We ran PBE0-D3(BJ)//ωB97X-D3(BJ) on gaseous Si(GeH3)(OMe)3 (name: (germyl)trimethoxysilane) (remark: not checked against measurements; the ion is at best metastable) and found that its adiabatic electron affinity is -0.45 eV and its anion vertical detachment energy is 0.95 eV.

When gaseous C2H5I (name: iodoethane) is calculated with ωB97M-V//ωB97X-D3(BJ) (remark: not checked against measurements), the adiabatic electron affinity (the anion is in loosely held pieces) is 0.80 eV.

When gaseous CH3CH2CH2CH2S is calculated with ωB97M-V//ωB97X-D3(BJ) (remark: not checked against measurements), the adiabatic electron affinity is 1.93 eV.

When gaseous AlHEt2 (name: diethylhydridoaluminium) is calculated with r2SCAN-D4//ωB97X-D3(BJ) (remark: not checked against measurements; the ion is at best metastable), the adiabatic electron affinity is 0.28 eV and the anion vertical detachment energy is 0.94 eV.

When gaseous GaMe2(iBu) (name: isobutyldimethylgallium) is calculated with B2GP-PLYP-D3(BJ)//ωB97X-D3(BJ) (remark: not checked against measurements; the ion is at best metastable), the adiabatic electron affinity is -0.13 eV and the anion vertical detachment energy is 0.63 eV.

When gaseous ZrCl2Br (name: bromodichlorozirconium) is calculated with ωB97M-V//ωB97X-D3(BJ) (remark: not checked against measurements; a ground state's spin is unsure; spin-contaminated), the adiabatic electron affinity is 1.46 eV and the anion vertical detachment energy is 1.54 eV.

We ran ωB97M-V//ωB97X-D3(BJ) on gaseous CHF2OCF2 (remark: not checked against measurements) and found that its adiabatic electron affinity is 2.17 eV.

We ran ωB97M-V//ωB97X-D3(BJ) on gaseous Ir(PMe3) (name: (trimethylphosphine)iridium) (remark: not checked against measurements; unsure, as CCSD(T) disagrees; a ground state's spin is unsure; more diffuse functions might bind the anion more; the ion is at best metastable) and found that its adiabatic electron affinity is -0.16 eV and its anion vertical detachment energy is -0.09 eV.

When gaseous IrCp(NH3) (name: ammine(cyclopentadienyl)iridium) is calculated with B2GP-PLYP-D3(BJ)//ωB97X-D3(BJ) (remark: not checked against measurements; spin-contaminated), the adiabatic electron affinity (the anion is rearranged) is 0.14 eV and the anion vertical detachment energy (the anion is rearranged) is 0.67 eV.

When gaseous SiF(NH2) (name: amidofluorosilicon) is calculated with ωB97M-V//ωB97X-D3(BJ) (remark: not checked against measurements; the ion is at best metastable), the adiabatic electron affinity is -0.40 eV and the anion vertical detachment energy is 0.36 eV.

We ran ωB97M-V//ωB97X-D3(BJ) on gaseous SiH2Si (remark: not checked against measurements) and found that its adiabatic electron affinity is 1.66 eV.

When gaseous AlMeBr2 (name: dibromo(methyl)aluminium) is calculated with r2SCAN-D4//ωB97X-D3(BJ) (remark: not checked against measurements), the adiabatic electron affinity is 1.10 eV and the anion vertical detachment energy is 2.15 eV.

We ran B2GP-PLYP-D3(BJ)//ωB97X-D3(BJ) on gaseous AlH3(OH2) (name: aquatrihydridoaluminium) (remark: not checked against measurements; the ion is at best metastable; a dipole-bound anion wouldn't show in this basis) and found that its adiabatic electron affinity (the anion is in loosely held pieces) is -0.08 eV.

When gaseous Fe(dmbd) (name: (2,3-dimethylbutadiene)iron) is calculated with B2GP-PLYP-D3(BJ)//ωB97X-D3(BJ) (remark: not checked against measurements; a ground state's spin is unsure; the ion may have a lower form), the adiabatic electron affinity is 0.55 eV.

We ran ωB97M-V//ωB97X-D3(BJ) on gaseous GeMe2(OSiMe3) (name: dimethyl(trimethylsiloxo)germanium) (remark: not checked against measurements) and found that its adiabatic electron affinity is 1.74 eV.

We ran ωB97M-V//ωB97X-D3(BJ) on gaseous Mn(OAc)2 (name: bis(acetato)manganese) (remark: not checked against measurements; a ground state's spin is unsure) and found that its adiabatic electron affinity is 0.22 eV and its anion vertical detachment energy is 1.36 eV.

When gaseous CH3NCH is calculated with ωB97M-V//ωB97X-D3(BJ) (remark: not checked against measurements), the adiabatic electron affinity is 0.57 eV.

We ran PBE0-D3(BJ)//ωB97X-D3(BJ) on gaseous RuMe(CO) (name: carbonyl(methyl)ruthenium) (remark: not checked against measurements; a ground state's spin is unsure) and found that its adiabatic electron affinity is 1.15 eV and its anion vertical detachment energy is 1.89 eV.

When gaseous PH2F (name: fluorophosphine) is calculated with CCSD(T)//ωB97X-D3(BJ) (remark: not checked against measurements; the ion is at best metastable), the adiabatic electron affinity is -0.48 eV and the anion vertical detachment energy is 0.72 eV.

We ran ωB97M-V//ωB97X-D3(BJ) on gaseous GaCl(SMe) (name: chloro(methanethiolato)gallium) (remark: not checked against measurements) and found that its adiabatic electron affinity is 2.62 eV.

When gaseous SOF3 (name: trifluorooxosulfur) is calculated with r2SCAN-D4//ωB97X-D3(BJ) (remark: this method's mean absolute error is over its lab check's limit), the adiabatic electron affinity is 4.06 eV.

When gaseous CF3O (name: trifluoromethoxy radical) is calculated with r2SCAN-D4//ωB97X-D3(BJ) (remark: this method's mean absolute error is over its lab check's limit), the adiabatic electron affinity is 4.36 eV.

We ran r2SCAN-D4//ωB97X-D3(BJ) on gaseous CuCp(CNMe) (name: (cyclopentadienyl)(methyl isocyanide)copper) (remark: not checked against measurements; the ion is at best metastable; a dipole-bound anion wouldn't show in this basis) and found that its adiabatic electron affinity is 0.05 eV.

We ran B2GP-PLYP-D3(BJ)//ωB97X-D3(BJ) on gaseous B(NMe2)2 (name: bis(dimethylamido)boron) (remark: not checked against measurements; the ion is at best metastable) and found that its adiabatic electron affinity is -0.17 eV and its anion vertical detachment energy is 0.14 eV.